DFT results

According to Boltzmann equation in r2SCAN+U, ilmenite-type MnSnO3 (remark: without scattering by spins) has a κ_L,max/κ_L,min at 300 K from the r²SCAN+U phonon BTE of 1.34, a lattice thermal conductivity along the least conductive direction at 300 K (r2SCAN+U) of 6.98 W/(m K) and an average lattice thermal conductivity at 300 K from the Boltzmann transport equation with r2SCAN+U of 8.56 W/(m K).